Formula  Symmetry  Theory  Result
Au1 Pt2 Y3  P4/mmm  r2SCAN meta-GGA  mean Bader effective charge QB of Y 1.75 e; mean Bader effective charge QB of Pt -1.84 e; mean Bader effective charge QB of Au -1.57 e
Ni1 O6 Y2 Zn1  R-3  r²SCAN+U shifted to the HSE06 gap  real part of the refractive index at 589 nm with the electric field perpendicular to c 2.86; index of refraction for c-polarized light (589 nm) 2.83
Hf1 In1 Pd1 Rh1  F-43m  r2SCAN meta-GGA  Hf 5d electron count per atom (filled states) 2.8; DOS-weighted average of E − EF over occupied Hf 5d states -3.08 eV; Rh 4d electron count per atom (filled states) 8.4; DOS-weighted average of E − EF over occupied Rh 4d states -2.70 eV; Pd 4d electron count per atom (filled states) 9.2; DOS-weighted average of E − EF over occupied Pd 4d states -3.86 eV
Am1 B2 O6 Sc1  R-3  r2SCAN meta-GGA  Vzz(Sc) -1.74 ×10²¹ V/m²; EFG asymmetry (Sc) 0.14; abs(CQ) for Sc 9.24 MHz; highest Sc NQR frequency 1.98 MHz; Vzz(B) 2.72 ×10²¹ V/m²; EFG asymmetry (B) 0.01
Al1 Ga1 Ir4 Sc2  P4/mmm  r2SCAN meta-GGA  stiffness matrix element C11 365 GPa; stiffness matrix element C12 126 GPa; stiffness matrix element C13 145 GPa; stiffness matrix element C33 347 GPa; stiffness matrix element C44 119 GPa; stiffness matrix element C66 101 GPa
Ag1 Br8 Na2 Pu1  P2/m  r²SCAN+rVV10  calculated band gap Eg 0.00 eV
Cr2 Li3 Pu1 Se6  C2/m  r2SCAN meta-GGA  magnitude of the spin contribution to the chromium magnetic moment in the presence of SOC 3.04 μ_B; magnitude of the spin contribution to the plutonium magnetic moment in the presence of SOC 4.57 μ_B; total spin mag. moment incl. SO coupling 10.86 μB per formula unit
H4 Pu2 Se1  R-3m  r2SCAN meta-GGA  electron DOS effective mass 3.2 m₀; effective density of states at the conduction band edge at room temperature 1.5e+20 cm^-3; energy of the next same-spin conduction band above the lowest conduction band 0.44 eV; hole effective mass 7.3 m₀; mdh* 17 m₀; effective density of states at the valence band edge at room temperature 1.7e+21 cm^-3
Pt2 Ti2 Zn1  P4/mbm  r2SCAN meta-GGA  lightness (L*) 80; CIELAB a* 0.00; yellowness (b*) 4; chroma (C*ab) 4
Be1 I4 Li2  I-42m  r²SCAN+rVV10  electron effective mass 0.56 m₀
Ga1 La2 Mn1 O6  P21/c  r²SCAN+U  Vzz(La) -10.8 ×10²¹ V/m²; EFG asymmetry (La) 0.22; abs(CQ) for La 53.9 MHz; highest La NQR frequency 11.5 MHz; Vzz(Mn) -3.19 ×10²¹ V/m²; EFG asymmetry (Mn) 0.21
Cl1 Cr1 O1  Pmmn  r²SCAN+U+rVV10  me* along b 1.2 m₀; electron effective mass me* along the a direction 1.7 m₀; electron effective mass along the c axis 7.9 m₀
K3Tl3CoO8  R-3m  r2SCAN meta-GGA  total magnetic moment per atom 0.07 μB/atom
HfRhP  P21/m  r2SCAN meta-GGA  mean Bader effective charge QB of Hf 1.74 e; mean Bader effective charge QB of Rh -0.64 e; mean Bader effective charge QB of P -1.10 e
Ce1 Cl5 Y1  P21/m  r²SCAN+U  electron DOS effective mass 11 m₀; effective density of states at the conduction band edge at room temperature 9.4e+20 cm^-3; energy of the next same-spin conduction band above the lowest conduction band 0.00 eV; energy separation to the opposite-spin conduction band minimum 0.17 eV; hole effective mass 6.1 m₀; mdh* 5.9 m₀
Au6 Hf1 Y1  Pmm2  r2SCAN meta-GGA  Y 4d partial density of states at the Fermi level per eV per Y atom 0.42; Hf 5d partial density of states at the Fermi level per eV per Hf atom 0.90; Au 5d partial density of states at the Fermi level per eV per Au atom 0.057